Ni7GaP2 (nickel gallium phosphide) [I4/mmm], (100) facet, 7.2 Å slab
functional: optPBE-vdW
workfunction: 4.85 eV

SnCo3Ge2 (tin cobalt germanide) [P6/mmm], neutral vacancy on the germanium sublattice, 36 atoms/cell
functional: r²SCAN
density of states within about 0.4 eV of the Fermi energy: 0.657 states/eV per atom